Computed values

NiRu [P4/nmm, no. 129] / r²SCAN / density of states within about 0.2 eV of the Fermi level 1.273 states/eV per atom / mean Fermi velocity 3.605 10⁵ m/s / Drude plasma energy (mean over directions) 7.094 eV / Drude plasma energy (in the basal plane) 7.515 eV / Drude plasma energy (along c) 6.165 eV / resistivity times mean free path, ρλ (mean over directions) 4.527 10⁻¹⁶ Ω m²
PdNiBr6 [R-3] / PBEsol+SOC (remark: not the ground state) / density of states within about 0.2 eV of the Fermi level 0.691 states/eV per atom / largest spin moment on one atom 1.056 μB / largest orbital moment on one atom, in size 0.107 μB